According to r2SCAN with the RPA's correction, a neutral missing carbon atom (VC) in TiTaC2 (R-3m) has a RPA-corrected E_f(V_X) for the most electronegative element X of 0.91 eV.
According to r2SCAN+rVV10 with the RPA's correction, a neutral missing oxygen atom (VO) in Li2O (Fm-3m) has a RPA-corrected E_f(V_X) for the most electronegative element X of 7.37 eV.
According to r2SCAN with the RPA's correction, a neutral missing chlorine atom (VCl) in CaMg2Cl6 (P-31m) has a RPA-corrected E_f(V_X) for the most electronegative element X of 5.12 eV.